Crystal	System	Method	Remark	Energy change on moving the solute from a substitutional site in bulk WSi2 to the segregation site [eV]
Ti-on-W substitution at the tetragonal-WSi2(110)/3C-SiC(111) coincidence interface, Si-terminated on the SiC side	substitution at the most compressed W site, coverage one solute per 0.71 nm², 4 and 9 surface cells matched, relative rotation 0.2°, SiC strained -1.7% and -2.5%	r²SCAN	not checked against measurements; an idealized interface, with no sites tried inside the SiC	1.23